{"compound": "diamond cubic Si", "space_group": "Fd-3m", "system": "B on Si's site next to interstitial Na, charge 0, C3v symmetry, atom: the defect's Na, with 1 B and 9 Si as neighbours", "method": "DFT-r2SCAN", "single-atom (Einstein) wavenumber (stiffest axis, with all other atoms held) [cm-1]": 342, "single-atom (Einstein) wavenumber (middle axis, with all other atoms held) [cm-1]": 341, "single-atom (Einstein) wavenumber (softest axis, with all other atoms held) [cm-1]": 329}
{"compound": "m-HfO₂", "system": "Sn replacing Hf complexed with a N interstitial (Sn_Hf–Nᵢ), charge 0, at a 3-fold site of O, C1 symmetry, atom: the defect's N, with 1 O, 1 Sn and 2 Hf as neighbours", "method": "DFT-r2SCAN", "single-atom (Einstein) wavenumber (stiffest axis, with all other atoms held) [cm-1]": 863, "single-atom (Einstein) wavenumber (middle axis, with all other atoms held) [cm-1]": 635, "single-atom (Einstein) wavenumber (softest axis, with all other atoms held) [cm-1]": 365}
{"compound": "4H-SiC", "system": "C-on-Si antisite complexed with a Si vacancy (CSi–VSi), 4H polytype, charge -1, Cs symmetry, atom: the defect's C, with 4 C as neighbours", "method": "DFT-r2SCAN", "remark": "the ground state's spin is unsure", "single-atom (Einstein) wavenumber (stiffest axis, with all other atoms held) [cm-1]": 763, "single-atom (Einstein) wavenumber (middle axis, with all other atoms held) [cm-1]": 679, "single-atom (Einstein) wavenumber (softest axis, with all other atoms held) [cm-1]": 616}